First-principles data

| Crystal | Space group | Theory | Result |
|---|---|---|---|
| KTP-type potassium germanyl phosphate | - | r²SCAN | mean electron mass 0.49 m_e |
| FrRb2Au3P2 | R-3m | r2SCAN+rVV10 | electrons per atom (filled shells, Rb 4p) 6.0; band centre from the valence band top (filled shells, Rb 4p) -11.88 eV; electrons per atom (filled shells, Au 5d) 9.7; band centre from the valence band top (filled shells, Au 5d) -3.73 eV; electrons per atom (filled shells, P 3p) 4.3; band centre from the valence band top (filled shells, P 3p) -2.12 eV |